Computed values

compound  case  functional  zero-point correction to the activation barrier (from the adsorbed state) [eV]  zero-point correction to the transition-state energy (relative to the separated reactants) [eV]  zero-point correction to the adsorption energy before reaction [eV]  zero-point correction to the reaction energy (from the separated reactants to the separated products) [eV]
hydrogen-terminated germanium (111) with one Ge-H bond per top-layer atom  etch step (*Ge)SiHF2 + HCl(g) → *GeH + SiHClF2(g) (HCl breaking the last Si-Ge back bond), A_cell = 1.25 nm²  r2SCAN+rVV10  -0.04  -0.01  0.03  0.05